Q: What does DFT-r2SCAN give for ZrCuAu intermetallic (I4mm, tetragonal)?
A: The principal EFG component Vzz at the Zr site is 1.67 ×10²¹ V/m², the asymmetry parameter of the electric field gradient at Zr is 0.00, the absolute value of the nuclear quadrupole coupling constant of zirconium is 7.12 MHz, the highest Zr NQR frequency is 2.13 MHz, the principal EFG component Vzz at the Cu site is 1.37 ×10²¹ V/m² and the asymmetry parameter of the electric field gradient at Cu is 0.00.

Q: What does r2SCAN+rVV10 give for the sodium indium sulfide Na₃InS₃ (C2/c, monoclinic)?
A: The ∂Eg/∂p is 35.6 meV/GPa, the calculated derivative of the band gap with respect to ln V is -0.98 eV, the calculated change in the smallest direct energy gap per unit volumetric strain is -0.98 eV and the bulk modulus (K) is 27.5 GPa.

Q: What does DFT-r2SCAN give for ScPdGe (P-6m2)?
A: The absolute value of the nuclear quadrupole coupling constant of palladium is 186 MHz, the highest Pd NQR frequency is 55.8 MHz, the principal EFG component Vzz at the Ge site is 13.0 ×10²¹ V/m², the asymmetry parameter of the electric field gradient at Ge is 0.00, the absolute value of the nuclear quadrupole coupling constant of germanium is 61.6 MHz and the highest Ge NQR frequency is 10.3 MHz.

Task: estimate the DFT-r2SCAN result for RbNH₂SO₃ (Pbca, orthorhombic).
Answer: Rb 4p electron count per atom (filled states) 6.0, mean energy of the filled rubidium 4p states measured from the valence band edge -8.32 eV, N 2p electron count per atom (filled states) 4.3, mean energy of the filled nitrogen 2p states measured from the valence band edge -4.01 eV, H 1s electron count per atom (filled states) 0.5 and mean energy of the filled hydrogen 1s states measured from the valence band edge -6.78 eV

Q: What does DFT-r2SCAN give for Pt₄Cu₅Ag intermetallic (Pmmm, orthorhombic)?
A: The lightness (L*) is 82, the a* is 0.00, the CIE b* is 5 and the chroma C* is 5.

Q: What does DFT-r2SCAN give for La₆Ir₄Ag intermetallic (Cmcm, orthorhombic)?
A: The mean La Bader volume is 24.3 Å^3, the mean Ir Bader volume is 32.2 Å^3 and the mean Ag Bader volume is 37.8 Å^3.

Q: What does DFT-r2SCAN give for Pd₃Pt₂ intermetallic (I4/mmm, tetragonal)?
A: The magnetic moment on the platinum atom is 0.41 μ_B.

Q: What does r2SCAN+rVV10 shifted to the HSE06 gap give for the sodium indium plutonium iodide Na₂InPuI₆ (R3, rhombohedral)?
A: The calculated absorption onset energy minus bandgap is 0.06 eV, the direct absorption edge (α = 10 μm⁻¹) is 4.09 eV, the direct absorption coefficient at 589 nm is 0.00 per μm and the ideal solar cell efficiency for a 0.5 μm thick absorber with direct absorption only is 15.2 %.

Q: What does DFT-r2SCAN give for Sr₅Ga₆ intermetallic (Cmmm, orthorhombic)?
A: The ε2^inter(0.5 eV) is 25, the ε2^inter(0.75 eV) is 23, the ε2^inter(1 eV) is 14, the ε2^inter(1.25 eV) is 18, the ε2^inter(1.5 eV) is 19 and the ε2^inter(2 eV) is 12.

Q: What does r2SCAN+rVV10 give for Tl2CdSnSe4 (I-42m)?
A: The Sn–Se nearest-neighbor distance is 2.55 angstrom, the Cd–Se nearest-neighbor distance is 2.69 angstrom and the Tl–Se nearest-neighbor distance is 3.38 angstrom.

Task: estimate the DFT-r2SCAN result for Ga₆AlSn intermetallic (P4/mmm, tetragonal).
Answer: density 6.17 g/cm3

Task: estimate the DFT-r2SCAN result for Ag₂P₂O₇ (C2/m, monoclinic).
Answer: n-type DOS effective mass 14 m_e, CB effective density of states at 300 K 1.3e+21 per cm³, spacing of the two lowest conduction bands in the spin channel of the CBM 0.00 eV, valence-band hole effective mass 1.7 m_e, valence-band density-of-states effective mass 3.2 m_e and effective density of states at the valence band edge at 300 K 1.5e+20 per cm³

Q: What does r2SCAN+rVV10 give for the silver mercury indium telluride AgHg₂InTe₄ (I4̄2m, tetragonal)?
A: The DOS(EF) (with SOC) is 0.008 per eV per atom.

Task: estimate the DFT-r2SCAN result for MgGaAs (C2).
Answer: mean energy of the filled arsenic 4p states measured from the valence band edge -3.01 eV

Task: estimate the r2SCAN shifted to the HSE06 gap result for NbRuCuSn intermetallic (F4̄3m, cubic).
Answer: direct absorption coefficient at 589 nm 79 per μm and ideal solar cell efficiency for a 0.5 μm thick absorber with direct absorption only 9.3 %

Task: estimate the r2SCAN+rVV10 result for NaSc2I6 (P-31c).
Answer: mean Na Bader volume 9.9 Å^3, mean Sc Bader volume 12.0 Å^3 and mean I Bader volume 49.0 Å^3